r2SCAN predicts that interstitial Ar (Ar_i) in Cu (copper) (Fm-3m) (most stable site, Ar takes a site of Cu and pushes that atom out, Ar next to 13 Cu, host Cu displaced off the lattice sites) has an Ar vibrational energy ħω (lowest of three modes, frozen host lattice) of 20 meV, an energy quantum of the second-highest of the three localised argon vibrations with the host held fixed of 20 meV and a highest of the three localised-mode energies of argon (frozen host) of 23 meV.
r2SCAN gives Ar trapped at a vacancy of Ti in TiN (titanium mononitride) (Fm-3m) (Ar next to 6 N and 12 Ti) an Ar vibrational energy ħω (lowest of three modes, frozen host lattice) of 40 meV, an energy quantum of the second-highest of the three localised argon vibrations with the host held fixed of 40 meV and a highest of the three localised-mode energies of argon (frozen host) of 40 meV.